Simulation summary

We ran PBEsol on a Cd atom occupying an Ag lattice site (next to 8 Ag and 4 Au) in Ag$_2$Au (Fddd) (substitution level 1/16) and found that its substitution energy E$_{sub}$ is -0.35 eV.
We ran r2SCAN on a Cu atom occupying a Ni lattice site in AuNiTi$_2$ (P4mm) (substitution level 1/8) and found that its substitution energy E$_{sub}$ is 0.13 eV.
We ran r2SCAN+rVV10 on a Ni atom occupying a Pt lattice site in PtTa (P4/nmm) (substitution level 1/16) and found that its substitution energy E$_{sub}$ is 0.93 eV.
We ran PBEsol on an Ir atom occupying a Co lattice site in full-Heusler AlCo$_2$Fe (substitution level 1/16) and found that its substitution energy E$_{sub}$ is -0.12 eV.